Relaxed structures from a DFT study of atomic H adsorbed on Al-terminated RuAl(100) precovered with 14.9 Al per nm²

They can include metastable forms and reference structures, such as a clean host or a free molecule. Learned potentials proposed many of the starting structures, and made any amorphous part.

A slab (Al64HRu36), relaxed in rev-vdW-DF2 with the first 48 atoms held:
101
Lattice="10.7907 0 0 -4.1503 9.9606 0 0 0 27.5" pbc="T T F"
Al 0 0 6
Al 4.15 0.83 6
Al 8.3 1.66 6
Al 1.66 2.49 6
Al 5.81 3.32 6
Al -0.83 4.15 6
Al 3.32 4.98 6
Al 7.471 5.81 6
Al 0.83 6.64 6
Al 4.98 7.471 6
Al -1.66 8.3 6
Al 2.49 9.131 6
Ru 2.075 0.415 7.496
Ru 6.225 1.245 7.496
Ru -0.415 2.075 7.496
Ru 3.735 2.905 7.496
Ru 7.886 3.735 7.496
Ru 1.245 4.565 7.496
Ru 5.395 5.395 7.496
Ru -1.245 6.225 7.496
Ru 2.905 7.056 7.496
Ru 7.055 7.886 7.496
Ru 0.415 8.716 7.496
Ru 4.565 9.546 7.496
Al 0 0 8.993
Al 4.15 0.83 8.993
Al 8.3 1.66 8.993
Al 1.66 2.49 8.993
Al 5.81 3.32 8.993
Al -0.83 4.15 8.993
Al 3.32 4.98 8.993
Al 7.471 5.81 8.993
Al 0.83 6.64 8.993
Al 4.98 7.471 8.993
Al -1.66 8.3 8.993
Al 2.49 9.131 8.993
Ru 2.075 0.415 10.489
Ru 6.225 1.245 10.489
Ru -0.415 2.075 10.489
Ru 3.735 2.905 10.489
Ru 7.886 3.735 10.489
Ru 1.245 4.565 10.489
Ru 5.395 5.395 10.489
Ru -1.245 6.225 10.489
Ru 2.905 7.056 10.489
Ru 7.055 7.886 10.489
Ru 0.415 8.716 10.489
Ru 4.565 9.546 10.489
Al 7.445 5.827 11.946
Al 2.515 9.114 11.946
Al 0.004 0.007 11.999
Al 4.111 0.856 11.961
Al 8.334 1.641 11.954
Al 1.66 2.49 12.006
Al 5.777 3.339 11.954
Al -0.791 4.124 11.961
Al 3.316 4.974 11.999
Al 0.86 6.617 11.954
Al 4.98 7.47 11.982
Al -1.69 8.324 11.954
Ru 6.215 1.25 13.421
Ru 7.896 3.73 13.421
Ru -1.237 6.218 13.421
Ru 0.406 8.723 13.421
Ru 2.067 0.422 13.601
Ru -0.405 2.07 13.601
Ru 3.725 2.91 13.6
Ru 1.254 4.558 13.6
Ru 5.394 5.395 13.551
Ru 2.906 7.054 13.551
Ru 7.055 7.887 13.55
Ru 4.567 9.546 13.55
Al 7.535 5.768 14.74
Al 2.426 9.173 14.74
Al 4.21 0.791 14.794
Al 8.23 1.695 14.763
Al 5.88 3.285 14.763
Al -0.889 4.19 14.794
Al 0.771 6.692 14.763
Al -1.601 8.249 14.763
Al 1.66 2.49 14.936
Al 3.334 5.001 14.933
Al 4.98 7.47 14.864
Al 6.626 9.939 14.933
Al 5.605 5.298 16.568
Al 2.735 7.212 16.568
Al 7.226 7.728 16.568
Al 4.355 9.642 16.568
Al 2.263 0.216 16.706
Al -0.671 2.172 16.705
Al 3.992 2.809 16.706
Al 1.058 4.766 16.706
Al 6.234 1.236 16.771
Al 7.877 3.745 16.77
Al -1.257 6.229 16.771
Al 0.427 8.711 16.77
Al 1.661 2.491 18.092
Al 3.39 5.085 18.067
Al 4.98 7.47 18.064
Al 6.571 9.856 18.066
H 1.659 2.49 19.686

A slab (Al64HRu36), relaxed in rev-vdW-DF2 with the first 48 atoms held:
101
Lattice="10.7907 0 0 -4.1503 9.9606 0 0 0 27.5" pbc="T T F"
Al 0 0 6
Al 4.15 0.83 6
Al 8.3 1.66 6
Al 1.66 2.49 6
Al 5.81 3.32 6
Al -0.83 4.15 6
Al 3.32 4.98 6
Al 7.471 5.81 6
Al 0.83 6.64 6
Al 4.98 7.471 6
Al -1.66 8.3 6
Al 2.49 9.131 6
Ru 2.075 0.415 7.496
Ru 6.225 1.245 7.496
Ru -0.415 2.075 7.496
Ru 3.735 2.905 7.496
Ru 7.886 3.735 7.496
Ru 1.245 4.565 7.496
Ru 5.395 5.395 7.496
Ru -1.245 6.225 7.496
Ru 2.905 7.056 7.496
Ru 7.055 7.886 7.496
Ru 0.415 8.716 7.496
Ru 4.565 9.546 7.496
Al 0 0 8.993
Al 4.15 0.83 8.993
Al 8.3 1.66 8.993
Al 1.66 2.49 8.993
Al 5.81 3.32 8.993
Al -0.83 4.15 8.993
Al 3.32 4.98 8.993
Al 7.471 5.81 8.993
Al 0.83 6.64 8.993
Al 4.98 7.471 8.993
Al -1.66 8.3 8.993
Al 2.49 9.131 8.993
Ru 2.075 0.415 10.489
Ru 6.225 1.245 10.489
Ru -0.415 2.075 10.489
Ru 3.735 2.905 10.489
Ru 7.886 3.735 10.489
Ru 1.245 4.565 10.489
Ru 5.395 5.395 10.489
Ru -1.245 6.225 10.489
Ru 2.905 7.056 10.489
Ru 7.055 7.886 10.489
Ru 0.415 8.716 10.489
Ru 4.565 9.546 10.489
Al -0.82 4.113 11.946
Al 0.868 6.646 11.946
Al 0.008 0.009 12.003
Al 4.122 0.833 11.959
Al 8.335 1.651 11.96
Al 1.653 2.459 11.982
Al 5.797 3.345 11.959
Al 3.346 4.998 11.982
Al 7.418 5.816 11.956
Al 4.975 7.46 12.003
Al -1.686 8.347 11.956
Al 2.512 9.102 11.96
Ru 6.229 1.243 13.422
Ru 1.257 4.557 13.437
Ru -1.253 6.231 13.359
Ru 3.725 2.912 13.533
Ru 7.904 3.738 13.468
Ru 0.419 8.697 13.468
Ru 4.578 9.537 13.539
Ru 2.069 0.43 13.605
Ru -0.41 2.097 13.63
Ru 5.379 5.396 13.605
Ru 2.887 7.042 13.63
Ru 7.06 7.883 13.594
Al 4.219 0.812 14.764
Al 8.234 1.671 14.781
Al 5.854 3.264 14.764
Al -0.818 4.265 14.799
Al 7.543 5.77 14.761
Al 0.728 6.585 14.799
Al -1.595 8.249 14.761
Al 2.455 9.188 14.781
Al 10.774 0.005 14.923
Al 1.666 2.557 14.914
Al 3.261 4.949 14.914
Al 4.969 7.484 14.923
Al 2.286 0.316 16.595
Al -0.616 2.27 16.614
Al 5.568 5.239 16.595
Al 2.648 7.166 16.614
Al 7.205 7.786 16.634
Al 3.92 2.782 16.674
Al 7.874 3.741 16.684
Al 0.405 8.725 16.684
Al 4.354 9.687 16.72
Al 6.214 1.253 16.826
Al -1.323 6.277 16.792
Al 0.908 4.79 16.97
Al 0.022 0.052 18.116
H -0.363 5.638 18.078
Al 4.94 7.43 18.116
Al 1.64 2.453 18.154
Al 3.346 5.013 18.154

A slab (Al64HRu36), relaxed in rev-vdW-DF2 with the first 48 atoms held:
101
Lattice="10.7907 0 0 -4.1503 9.9606 0 0 0 27.5" pbc="T T F"
Al 0 0 6
Al 4.15 0.83 6
Al 8.3 1.66 6
Al 1.66 2.49 6
Al 5.81 3.32 6
Al -0.83 4.15 6
Al 3.32 4.98 6
Al 7.471 5.81 6
Al 0.83 6.64 6
Al 4.98 7.471 6
Al -1.66 8.3 6
Al 2.49 9.131 6
Ru 2.075 0.415 7.496
Ru 6.225 1.245 7.496
Ru -0.415 2.075 7.496
Ru 3.735 2.905 7.496
Ru 7.886 3.735 7.496
Ru 1.245 4.565 7.496
Ru 5.395 5.395 7.496
Ru -1.245 6.225 7.496
Ru 2.905 7.056 7.496
Ru 7.055 7.886 7.496
Ru 0.415 8.716 7.496
Ru 4.565 9.546 7.496
Al 0 0 8.993
Al 4.15 0.83 8.993
Al 8.3 1.66 8.993
Al 1.66 2.49 8.993
Al 5.81 3.32 8.993
Al -0.83 4.15 8.993
Al 3.32 4.98 8.993
Al 7.471 5.81 8.993
Al 0.83 6.64 8.993
Al 4.98 7.471 8.993
Al -1.66 8.3 8.993
Al 2.49 9.131 8.993
Ru 2.075 0.415 10.489
Ru 6.225 1.245 10.489
Ru -0.415 2.075 10.489
Ru 3.735 2.905 10.489
Ru 7.886 3.735 10.489
Ru 1.245 4.565 10.489
Ru 5.395 5.395 10.489
Ru -1.245 6.225 10.489
Ru 2.905 7.056 10.489
Ru 7.055 7.886 10.489
Ru 0.415 8.716 10.489
Ru 4.565 9.546 10.489
Al 5.758 3.332 11.95
Al -0.777 4.139 11.95
Al 4.129 0.857 11.953
Al 8.331 1.615 11.95
Al 1.668 2.501 11.999
Al 3.313 4.968 11.998
Al 7.44 5.855 11.95
Al 0.851 6.613 11.952
Al 4.989 7.482 11.998
Al -1.694 8.31 11.953
Al 2.524 9.122 11.952
Al 6.633 9.949 11.999
Ru 7.886 3.735 13.33
Ru 6.23 1.252 13.449
Ru -1.25 6.218 13.45
Ru 0.415 8.716 13.412
Ru 2.07 0.418 13.532
Ru 2.91 7.053 13.531
Ru -0.413 2.074 13.576
Ru 3.746 2.913 13.618
Ru 1.235 4.557 13.616
Ru 5.393 5.397 13.577
Ru 7.052 7.873 13.618
Ru 4.569 9.558 13.617
Al 4.192 0.774 14.758
Al 8.239 1.759 14.779
Al 5.926 3.3 14.78
Al -0.945 4.17 14.78
Al 7.533 5.711 14.78
Al 0.789 6.696 14.758
Al -1.592 8.284 14.758
Al 2.423 9.147 14.758
Al 0.025 0.001 14.916
Al 1.67 2.466 14.915
Al 3.309 5.005 14.914
Al 4.954 7.471 14.916
Al -0.564 2.175 16.585
Al 3.967 2.771 16.63
Al 1.012 4.7 16.632
Al 5.542 5.296 16.584
Al 7.27 7.723 16.63
Al 4.351 9.71 16.632
Al 2.295 0.269 16.691
Al 6.199 1.205 16.686
Al -1.218 6.266 16.685
Al 2.684 7.202 16.694
Al 0.415 8.716 16.758
Al 7.883 3.732 16.867
Al 1.679 2.5 18.117
Al 3.301 4.969 18.119
Al 4.983 7.492 18.116
Al 6.639 9.939 18.115
H 7.886 3.736 18.484
